a short-circuited Cr(001)/PbZr0.5Ti0.5O3(001)/Cr(001) capacitor with a tetragonal P4mm film (17 cation planes thick, ending in PbO, ordered alloy, bcc Cr strained to fit the film, abrupt single-domain model) was studied in r2SCAN+rVV10 (remark: not checked against measurements), where its through-thickness strain in the middle of the film relative to bulk strained to the same in-plane lattice equals 0.4 % and its average out-of-plane polar displacement of cations relative to anions in the bulk equals 0.42 angstrom.